formula & system & theory & E − E$_{ZB}$ [meV/atom] \\
\hline
4H-ZnS & relaxed from P63mc & PET-MAD-S 1.6 (machine-learned potential) & 1.74 \\